First-principles data

According to HSE06, Sn on Si's site near the interface of SiO2 on the polar faces of 4H-SiC (1.2 Å into the amorphous SiO2 from interface 2, the C face, (000-1), of 4H-SiC against SiO2, at a site bonded to 1 C + 3 O) (remark: one site in one model; includes a wider rearrangement of the stack; its depth differs with its charge; this method missed its lab check) has an E_vert(-1 → -2) − E_V in 4H-SiC of 3.38 eV, a relaxation energy after the vertical transition from charge -1 to -2 of 0.56 eV, an E_vert(-2 → -1) − E_V in 4H-SiC of 2.23 eV, a relaxation energy after the vertical transition from charge -2 to -1 of 0.59 eV and a mass-weighted displacement ΔQ between charge states -1 and -2 of 1.9 amu^½ Å.